Computed values

Within DFT (r2SCAN), an O monovacancy in monoclinic ZrO$_{2}$ in P2$_{1}$/c (q = 0, 4-fold coordinated O site, host O–Zr bond lengths 2.15–2.27 Å) (remark: the vacancy's electrons may be shared out unevenly) is found to have a Bader charge on a single Zr atom at 2.2 Å from the defect centre, the lower of 2 distinct values there of 2.06 e, a Zr QTAIM charge (single atom, 2.2 Å from the defect centre, higher-valued of 2 site types there) of 2.40 e, a Bader charge on a single Zr atom at 2.3 Å from the defect centre, the lower of 2 distinct values there of 2.43 e, a Zr QTAIM charge (single atom, 2.3 Å from the defect centre, higher-valued of 2 site types there) of 2.51 e, a Bader charge on a single O atom at 2.5 Å from the defect centre, the lower of 2 distinct values there of -1.38 e and an O QTAIM charge (single atom, 2.5 Å from the defect centre, higher-valued of 2 site types there) of -1.32 e.